Calculated properties

Q: What does SevenNet-0+D3(BJ) (machine-learned potential) give for cuprite (copper(I) oxide)?
A: The elastic stiffness coefficient c11 is 120.0 GPa, the elastic stiffness coefficient c12 is 119.8 GPa and the elastic stiffness coefficient c44 is -12.72 GPa.
In the lab, Cu2O (Pn-3m) shows a C11 of 121 GPa, a C12 of 100.3 GPa (pulse-echo) and a C44 of 12.1 GPa (pulse-echo).

Q: What does rev-vdW-DF2 give for BaSnO2 in P4mm (on the lattice of PbSnO2)?
A: The elastic stiffness coefficient c11 is 91.97 GPa, the elastic stiffness coefficient c12 is 116.1 GPa, the elastic stiffness coefficient c13 is 45.55 GPa, the elastic stiffness coefficient c33 is 38.91 GPa and the elastic stiffness coefficient c44 is 37.02 GPa.

Task: estimate the optB88-vdW result for tetragonal SrC2 in I4/mmm.
Answer: elastic stiffness coefficient c11 89.76 GPa, elastic stiffness coefficient c12 29.80 GPa, elastic stiffness coefficient c13 14.42 GPa, elastic stiffness coefficient c33 196.5 GPa and elastic stiffness coefficient c44 -0.40 GPa

Q: What does PBE give for HfGeO4 in P-4m2 (remark: doubtful: the cell is unstable against strain in DFT)?
A: The elastic stiffness coefficient c11 is 238.8 GPa, the elastic stiffness coefficient c12 is 259.6 GPa, the elastic stiffness coefficient c13 is 72.84 GPa, the elastic stiffness coefficient c33 is 179.1 GPa and the elastic stiffness coefficient c44 is -657.1 GPa.

Q: What does PET-OMat-S (machine-learned potential) give for TaNbN2 in P3m1?
A: The elastic stiffness coefficient c11 is 217.1 GPa, the elastic stiffness coefficient c12 is 194.3 GPa, the elastic stiffness coefficient c13 is 195.3 GPa, the elastic stiffness coefficient c33 is 444.3 GPa and the elastic stiffness coefficient c44 is -75.14 GPa.

Task: estimate the EAM (force field) result for CoCu intermetallic in Pm3̄m.
Answer: elastic stiffness coefficient c11 116.6 GPa, elastic stiffness coefficient c12 131.8 GPa and elastic stiffness coefficient c44 102.7 GPa

Task: estimate the SevenNet-l3i5 (machine-learned potential) result for PtCd2Zn in P4/mmm.
Answer: elastic stiffness coefficient c11 95.45 GPa, elastic stiffness coefficient c12 105.5 GPa, elastic stiffness coefficient c13 94.46 GPa, elastic stiffness coefficient c33 167.5 GPa and elastic stiffness coefficient c44 25.85 GPa

Q: What does MACE-MPA-0 (machine-learned potential) give for MoPtMn₂ intermetallic in F4̄3m?
A: The elastic stiffness coefficient c11 is 104.4 GPa, the elastic stiffness coefficient c12 is 179.5 GPa and the elastic stiffness coefficient c44 is 95.67 GPa.

Q: What does PBEsol give for Cu₂PbGeS₄ in I4̄ (remark: doubtful: the cell is unstable against strain in DFT)?
A: The elastic stiffness coefficient c11 is 83.11 GPa, the elastic stiffness coefficient c12 is 58.26 GPa, the elastic stiffness coefficient c13 is 61.36 GPa, the elastic stiffness coefficient c33 is 87.53 GPa and the elastic stiffness coefficient c44 is -31.18 GPa.

Task: estimate the EAM (force field) result for CoCu₂ intermetallic in Fm3̄m.
Answer: elastic stiffness coefficient c11 109.6 GPa, elastic stiffness coefficient c12 121.8 GPa and elastic stiffness coefficient c44 -26.60 GPa

Task: estimate the GFN1-xTB (tight binding) result for Pt in Fm-3m.
Answer: elastic stiffness coefficient c11 198.9 GPa, elastic stiffness coefficient c12 190.8 GPa and elastic stiffness coefficient c44 -28.24 GPa
Measurements on it find a C11 of 347 GPa (fcc), a C12 of 251 GPa (fcc) and a C44 of 76.5 GPa (single crystal, 300 K).

Task: estimate the LDA result for NaICl2 in R-3m (remark: doubtful: the cell is unstable against strain in DFT).
Answer: elastic stiffness coefficient c11 17.90 GPa, elastic stiffness coefficient c12 30.89 GPa, elastic stiffness coefficient c13 7.55 GPa, elastic stiffness coefficient c33 30.54 GPa and elastic stiffness coefficient c44 10.37 GPa

Task: estimate the PET-OMAD-S (machine-learned potential) result for bcc elemental silver.
Answer: elastic stiffness coefficient c11 107.6 GPa, elastic stiffness coefficient c12 116.0 GPa and elastic stiffness coefficient c44 67.19 GPa

Task: estimate the PET-OMat-S (machine-learned potential) result for AsGa₂AlN₄ in P4̄2m.
Answer: elastic stiffness coefficient c11 197.7 GPa, elastic stiffness coefficient c12 115.0 GPa, elastic stiffness coefficient c13 113.0 GPa, elastic stiffness coefficient c33 187.1 GPa and elastic stiffness coefficient c44 -122.4 GPa

Task: estimate the rev-vdW-DF2 result for gallium(III) nitride (GaN) in P6₃/mmc (remark: doubtful: the result may have an error that comes from the set-up or the analysis).
Answer: elastic stiffness coefficient c11 336.1 GPa and elastic stiffness coefficient c12 215.6 GPa

Task: estimate the PET-OMat-S (machine-learned potential) result for Fe2SbBr in R-3m.
Answer: elastic stiffness coefficient c11 51.97 GPa, elastic stiffness coefficient c12 83.72 GPa, elastic stiffness coefficient c13 27.42 GPa, elastic stiffness coefficient c33 60.93 GPa and elastic stiffness coefficient c44 -7.76 GPa

Task: estimate the SevenNet-0 (machine-learned potential) result for CuTaCo₂ intermetallic in P4/mmm.
Answer: elastic stiffness coefficient c11 193.3 GPa, elastic stiffness coefficient c12 234.7 GPa, elastic stiffness coefficient c13 190.2 GPa, elastic stiffness coefficient c33 308.3 GPa and elastic stiffness coefficient c44 54.12 GPa

Task: estimate the PET-MAD-S 1.6 (machine-learned potential) result for AgAu3Se2 in R-3m.
Answer: elastic stiffness coefficient c11 96.78 GPa, elastic stiffness coefficient c12 88.10 GPa, elastic stiffness coefficient c13 78.58 GPa, elastic stiffness coefficient c33 98.93 GPa and elastic stiffness coefficient c44 -8.47 GPa

Task: estimate the MACE-MPA-0 (machine-learned potential) result for the molybdenum niobium nitride MoNbN₂ in P4/mmm.
Answer: elastic stiffness coefficient c11 341.4 GPa, elastic stiffness coefficient c12 399.5 GPa, elastic stiffness coefficient c13 160.5 GPa, elastic stiffness coefficient c33 460.2 GPa and elastic stiffness coefficient c44 -30.27 GPa

Q: What does PBEsol give for Au in Fm-3m (remark: doubtful)?
A: The elastic stiffness coefficient c11 is 195.1 GPa, the ν_VRH is 0.434 and the polycrystalline longitudinal sound velocity is 3.299 km/s.
Experiment gives Au (Fm-3m) a C11 of 192.3 GPa (single crystal, 300 K, adiabatic), a Poisson's ratio of 0.42 (hard drawn) and a longitudinal speed of sound of 3.24 km/s (approximate).

Task: estimate the PET-MAD-S 1.6 (machine-learned potential) result for the strontium ruthenium nitride SrRuN₂ in P4/nmm.
Answer: elastic stiffness coefficient c11 114.7 GPa, elastic stiffness coefficient c12 226.0 GPa, elastic stiffness coefficient c13 84.40 GPa, elastic stiffness coefficient c33 203.8 GPa and elastic stiffness coefficient c44 46.79 GPa

Q: What does PET-OMat-S (machine-learned potential) give for Ni₄AuCuSn₂ intermetallic in R3̄m?
A: The elastic stiffness coefficient c11 is 228.1 GPa, the elastic stiffness coefficient c12 is 119.9 GPa, the elastic stiffness coefficient c13 is 99.67 GPa, the elastic stiffness coefficient c33 is 228.7 GPa and the elastic stiffness coefficient c44 is 23.90 GPa.

Task: estimate the PET-OMAD-S (machine-learned potential) result for the silver palladium hydride Ag₂PdH₄ in I4/mmm (remark: doubtful: the cell is unstable against strain in DFT).
Answer: elastic stiffness coefficient c11 145.2 GPa, elastic stiffness coefficient c12 37.18 GPa, elastic stiffness coefficient c13 72.10 GPa, elastic stiffness coefficient c33 126.2 GPa and elastic stiffness coefficient c44 -7.29 GPa

Q: What does r2SCAN+rVV10 give for CdPbO2 in P4mm (remark: doubtful: the cell is unstable against strain in DFT)?
A: The elastic stiffness coefficient c11 is 75.56 GPa, the elastic stiffness coefficient c12 is 103.3 GPa, the elastic stiffness coefficient c13 is 22.94 GPa, the elastic stiffness coefficient c33 is 28.79 GPa and the elastic stiffness coefficient c44 is 8.46 GPa.